Simulation summary

* PtCuAl3 (P3m1): PW91 formation energy -0.61 eV/atom
* epsilon-HfH2 (I4/mmm), +1.6% biaxial strain in the (001) plane: DFT (PBE) theoretical band gap 0.00 eV
* Cu (Fm-3m), -2.25% biaxial strain in the (001) plane: r2SCAN meta-GGA density of states within about 0.2 eV of the Fermi level 0.282 states/eV per atom, mean Fermi velocity 11.46 10⁵ m/s, Drude plasma energy (mean over directions) 9.330 eV, Drude plasma energy (in the basal plane) 9.309 eV, Drude plasma energy (along c) 9.373 eV, resistivity times mean free path, ρλ (mean over directions) 6.489 10⁻¹⁶ Ω m² [lab value: unstrained Cu (Fm-3m): plasma energy = 8.9 eV, plasma energy = 8.7 eV (Drude fit with constant interband permittivity), plasma energy = 9.04 eV (unscreened Drude value)]
* Hf2TiTaN4 (I-4m2): DFT (PBEsol) formation energy -1.68 eV/atom
* cubic antiperovskite Na3OCl, +1.5% biaxial strain in the (001) plane, other dimensions held: HSE06@PBE theoretical band gap 3.62 eV
* Y2C (R-3m), at 1.5 GPa: DFT (PBEsol) resistivity at 300 K 49.2 μΩ cm [lab value: Y2C (R-3m) at ambient pressure: resistivity = 446 μΩ cm (293 K)]
* FeSi-type TcSi: revTPSS density of states within about 0.2 eV of the Fermi level 0.711 states/eV per atom
* α-germanium monotelluride, -1% biaxial strain in the (0001) plane: DFT (PBE) hole mass (harmonic mean over directions) 0.203 m_e, energy relative to the unstrained cell 1.554 meV/atom, mean in-plane stress, positive in tension -0.886 GPa [lab value: GeTe (R3m): hole mass = 0.3 m_e (2e+20 carriers per cm³, density-of-states)]
* NbGe3 (I4/mmm): DFT (PBEsol) resistivity times mean free path, ρλ (in the basal plane) 7.999 10⁻¹⁶ Ω m², resistivity times mean free path, ρλ (along c) 6.191 10⁻¹⁶ Ω m²
* KAgBr2 (P4/mmm): HSE06@PBE theoretical band gap 2.34 eV
* GeSiC2 (P-4m2): vdW-DF-cx volume 11.3 Å³/atom
* Al3PAs2 (P3m1): DFT (PBEsol) formation energy -0.47 eV/atom